Crystal	Space group	Case	Functional	Result
ZrNbAl₄	No. 216	-	OFR2	DOS within ~0.2 eV of EF 0.390 states/eV per atom
LaZn3In	I4mm	-	r2SCAN	frequency of the lowest Γ-point optical mode (negative values denote imaginary frequencies) 35.68 1/cm
CdHg₂SeTe₂	No. 156	-	Stillinger-Weber (force field)	elastic stiffness coefficient c44 15.69 GPa; ν_VRH 0.329; aggregate compressional wave velocity VP 3.048 km s⁻¹; transverse acoustic velocity vT in polycrystalline form 1.539 km s⁻¹; Debye characteristic temperature from elastic data 162.1 K
ecandrewsite (ZnTiO₃)	-	+0.75% uniaxial strain along [0001]	r2SCAN	frequency of the lowest Γ-point optical mode (negative values denote imaginary frequencies) 135.8 1/cm; mean electronic dielectric constant ε∞ 5.301; n_avg (long-wavelength limit, mean over directions) 2.303; optical anisotropy Δn (ne − no) -0.219